Q: What does r2SCAN give for NbP (niobium monophosphide) in I4₁md (NbAs-type structure, in tension along [001], other stresses relaxed)?
A: The ε_trans (⊥ load, ⊥ [100]) at ε_axial = +30% is -5.8 %, the ε_trans (⊥ load, ⊥ [100]) at ε_axial = +32.5% is -6.1 %, the ε_trans (⊥ load, ⊥ [100]) at ε_axial = +35% is -6.4 % and the ε_trans (⊥ load, ⊥ [100]) at ε_axial = +37.5% is -6.8 %.

Task: estimate the r2SCAN result for BAs (boron monoarsenide) in F4̄3m (in tension along [211], other stresses relaxed).
Answer: transverse strain ε_[011̄] under an applied tensile strain of 15% -1.0 %, transverse strain ε_[011̄] under an applied tensile strain of 16.2% -1.1 %, transverse strain ε_[011̄] under an applied tensile strain of 17.5% -1.1 %, transverse strain ε_[011̄] under an applied tensile strain of 18.1% -1.1 %, transverse strain ε_[011̄] under an applied tensile strain of 18.8% -1.1 % and transverse strain ε_[011̄] under an applied tensile strain of 20% -1.1 %

Task: estimate the r2SCAN result for TaC (tantalum(IV) carbide) in Fm3̄m (in tension along [110], other stresses relaxed) (remark: past the first instability in r2SCAN).
Answer: ε_trans (⊥ load, ⊥ [001]) at ε_axial = +40% -8.5 %, ε_trans (⊥ load, ⊥ [001]) at ε_axial = +42.5% -8.8 % and ε_trans (⊥ load, ⊥ [001]) at ε_axial = +45% -9.2 %

Task: estimate the r2SCAN result for BeO (beryllium monoxide) in P6₃mc (wurtzite structure, in tension along [10-10], other stresses relaxed).
Answer: ε_trans (⊥ load, ⊥ [1̄21̄0]) at ε_axial = +13.2% -2.0 %, ε_trans (⊥ load, ⊥ [1̄21̄0]) at ε_axial = +14.1% -2.0 %, ε_trans (⊥ load, ⊥ [1̄21̄0]) at ε_axial = +14.6% -1.9 %, ε_trans (⊥ load, ⊥ [1̄21̄0]) at ε_axial = +14.8% -1.9 % and ε_trans (⊥ load, ⊥ [1̄21̄0]) at ε_axial = +15% -1.8 %

Task: estimate the r2SCAN result for HfO₂ (hafnium(IV) oxide) in Pca2₁ (polar orthorhombic structure, axes b < c < a, in tension along [010], other stresses relaxed).
Answer: transverse strain ε_[100] under an applied tensile strain of 1% -0.3 %, transverse strain ε_[100] under an applied tensile strain of 2.5% -0.8 %, transverse strain ε_[100] under an applied tensile strain of 5% -1.5 %, transverse strain ε_[100] under an applied tensile strain of 7.5% -2.1 %, transverse strain ε_[100] under an applied tensile strain of 10% -2.8 % and transverse strain ε_[100] under an applied tensile strain of 12.5% -3.6 %

Task: estimate the r2SCAN result for KTaO₃ (potassium metatantalate) in Pm3̄m (cubic perovskite structure, in tension along [100], other stresses relaxed) (remark: past the first instability in r2SCAN).
Answer: transverse strain ε_[010] under an applied tensile strain of 15% -1.7 %, transverse strain ε_[010] under an applied tensile strain of 17.5% -1.9 %, transverse strain ε_[010] under an applied tensile strain of 20% -2.1 %, transverse strain ε_[010] under an applied tensile strain of 22.5% -2.2 %, transverse strain ε_[010] under an applied tensile strain of 25% -2.4 % and transverse strain ε_[010] under an applied tensile strain of 27.5% -2.5 %

Q: What does r2SCAN give for Al₃Sc (scandium trialuminide) in Pm3̄m (L12 structure, in compression along [100], other stresses relaxed)?
A: The transverse strain along [010] at 0.8% compressive strain is 0.1 %, the transverse strain along [010] at 2% compressive strain is 0.4 %, the transverse strain along [010] at 4% compressive strain is 0.8 %, the transverse strain along [010] at 6% compressive strain is 1.3 %, the transverse strain along [010] at 8% compressive strain is 2.0 % and the transverse strain along [010] at 10% compressive strain is 2.8 %.

Task: estimate the r2SCAN result for NbC in Fm-3m (in tension along [111], other stresses relaxed) (remark: past the first instability in r2SCAN).
Answer: ε_trans (⊥ load, ⊥ [11̄0]) at ε_axial = +12.5% -2.5 %, ε_trans (⊥ load, ⊥ [11̄0]) at ε_axial = +15% -2.9 %, ε_trans (⊥ load, ⊥ [11̄0]) at ε_axial = +17.5% -3.3 %, ε_trans (⊥ load, ⊥ [11̄0]) at ε_axial = +20% -3.7 %, ε_trans (⊥ load, ⊥ [11̄0]) at ε_axial = +22.5% -4.2 % and ε_trans (⊥ load, ⊥ [11̄0]) at ε_axial = +25% -4.7 %